When H vacancy in C18H15CrNO3 [P-1] (site 2i at 0.18 0.81 0.85) is calculated with DFT-HSE06 (remark: further charges may be stable), the (-1/0) acceptor level above the valence band is 3.25 eV and the (-1/0) acceptor level below the conduction band is 0.73 eV.